Computed values

Ga5AlN6 [Cm], -3% biaxial strain in the (001) plane / DFT (PBE) / hole effective mass (harmonic mean over directions): 0.472 mₑ / total energy per atom referenced to zero strain: 23.86 meV per atom / average in-plane stress (tensile positive): -11.30 GPa
Cr2 N8 Ta5 W1 [C2/m, No. 12], FM ordering / DFT (PBE) (remark: doubtful: it includes the strain energy of another functional's geometry) / formation energy: -0.71 eV/atom
Al2 Ba3 O8 Sn1 [Cm, No. 8] / SevenNet-0 (machine-learned potential) / Hill shear modulus: 47.32 GPa / aggregate Young's modulus Y (VRH): 114.4 GPa / νH: 0.209 / polycrystalline longitudinal sound velocity: 4.687 km/s / polycrystalline shear wave velocity: 2.843 km/s / Debye temperature derived from elastic moduli: 384.1 K
Au2B3 [P63/mmc] / DFT (PBE) / formation energy: 0.69 eV/atom
4H-BaMnO3 [P63/mmc], +3% biaxial strain in the (11-20) plane / DFT (PBEsol) (remark: not the ground state) / a-axis length: 5.719 Å / c-axis lattice parameter: 9.459 Å / calculated density: 6.103 g/cm³ / ⟨dNN⟩: 2.095 Å / minimum first-shell distance around Mn: 1.911 Å / first-shell Mn bond distance (max.): 1.983 Å [measured: unstrained BaMnO3 (4H, P63/mmc): a = 5.638, c = 9.224 Å; unstrained BaMnO3 (β, hexagonal, P63/mmc): density = 6.11 g/cm³ (X-ray density)]
ordered NiGe0.25Si0.75 [Pm, No. 6] / optB86b-vdW / electronic density of states near the Fermi level (within about 0.2 eV): 0.298 states/eV per atom
O6 Pb2 Sn1 Ti1 [P4/mmm, No. 123] / MACE-MPA-0 (machine-learned potential) (remark: without LO-TO splitting) / ω_max(Γ): 725 cm-1
CaCNSb [R3m], at 1.5 GPa / MACE-MPA-0 (machine-learned potential) / lowest optical-branch frequency at the BZ center (negative for an imaginary mode): 91.77 cm-1